Simulation summary

DFT-PBEsol predicts that a Pb dopant on a Si site ($\mathrm{Pb_{Si}}$) (site 5 of 5) in 15R-silicon carbide (1 in 35) has a calculated largest eigenvalue gap in the neighborhood of the Fermi level of 1.941 eV and a calculated E$_{gap}$ (HOMO-LUMO) of 1.941 eV. When undoped SiC (15R, R3m) is measured, the band gap is 3.02 eV (0 K, indirect).
PBEsol+DMFT gives the (110) face of RhNi$_{4}$ intermetallic in I4/mmm (3.6 Å film) a largest persistent d-electron local moment in the paramagnet of 0.577 Bohr magnetons, a max. instantaneous d moment of 1.274 Bohr magnetons and a ratio of the quasiparticle effective mass to the band mass of 3.042.
DFT-PBEsol predicts that TbIr3B2 in P6/mmm has a N(E) within ~0.4 eV of E$_{F}$ of 1.251 states/eV per atom, a spin polarization near the Fermi level of -73.12 % and a highest spin magnetic moment among all atomic sites of 5.901 Bohr magnetons.
DFT-PBEsol gives the (110) surface of SrCa3Ge2 in Pmc21 (8.5 Å film) (remark: doubtful: the gap is so narrow that the bands may be crossed or inverted) a calculated electronic band gap of 0.1 eV.